Simulation summary

Within PET-MAD-S 1.6 (machine-learned potential), Cs2Cu2Cl2IBr [No. 38] is found to have a lowest q = 0 optical phonon frequency ν_opt (minus sign if imaginary) of 38.68 1/cm.

Cs3Cu3As2 [No. 166] was studied in HSE06, where its calculated bandgap equals 2.06 eV.

Within r²SCAN+rVV10, In2GaF5 [No. 107] (-1% uniaxial strain parallel to [110]) (remark: without LO-TO splitting) is found to have a highest-frequency Γ mode without LO–TO splitting of 588 1/cm.

Within PET-MAD-S 1.6 (machine-learned potential), Lu2GeMoO8 [No. 82] is found to have a lowest q = 0 optical phonon frequency ν_opt (minus sign if imaginary) of 92.00 1/cm.